DFT results

monoclinic In₂B₄N₅As (Cm) was studied in r²SCAN+rVV10, where its average distance from the In site to its first coordination shell equals 2.115 Å.